Calculated properties

rhombohedral Co₇Al₁₁ intermetallic (R-3m) | r²SCAN | atomic volume: 14 Å³ per atom